DFT results

Compound  Symmetry  System  Method  Remark  Result
namansilite (NaMnSi2O6)  -  (110) slab, 12.6 Å film  r2SCAN meta-GGA  -  ionization energy 5.7 eV
LaYO3  R-3  -  LAK  -  formation energy -3.8 eV/atom
MgY3Ir2RhZn2  Amm2  (010) surface, 12.3 Å film  r2SCAN+SOC  -  work function 2.9 eV
D024 TiPt3  P6_3/mmc  beryllium substitutional on platinum (site 2 of 2), 1 in 24  HSE12  -  density of states within about 0.4 eV of the Fermi level 0.251 states/eV per atom
Rh2ZnGe  Fm-3m  -  r2SCAN meta-GGA  -  calculated band gap 0.0 eV
Pb4SnS5  I4/m  (110) surface, 19.7 Å film  DFT-LDA  -  ionization energy 4.3 eV
BaCa3Zr2Ti2O12  R3m  -  r2SCAN meta-GGA  -  mean electron effective mass 1.11 m_e
L12 NbRu3  -  chromium substitutional on ruthenium, 1 in 24  HSE06 hybrid DFT  doubtful  net spin moment of the cell 0.518 μB